Simulation summary

Formula, Case, Theory, Remark, Result
Ge(100)-(2×1) passivated with one Cl per dimer atom (two per dimer), "etch step (*Ge)2(*GeCl)GeCl + F(g) → (*Ge)2GeClF + *GeCl• (F• breaking the Ge-Ge dimer bond), 1.28 nm² cell", RPBE//r²SCAN+rVV10, r2SCAN+rVV10 missed its lab check on barriers; a barrierless path may exist; a lower path may exist; any barrier to the etchant's arrival is left out; its electronic state is in doubt; semilocal DFT tends to lower or remove radicals' barriers; the saddle covers only a later part of the step; the saddle covers only part of the step, reverse barrier 0.13 eV
(0001) surface of GaN with three quarters of the topmost gallium atoms capped by OH and the remainder by H2O, "etch step *Ga + *OH + HF(g) + HF(g) → *Ga-F + HF(g) + H2O(g) (HF turning OH into H2O, with a second HF as the proton's relay), 1.05 nm² cell", RPBE//r²SCAN+rVV10, "not checked against measurements; a higher saddle may lie on the way; the polar slab has an unscreened field; the saddle covers only a later part of the step; the saddle covers only part of the step; the saddle may be that of another motion; the surface is metastable, as it has a lower form", reverse activation barrier relative to an intermediate 0.35 eV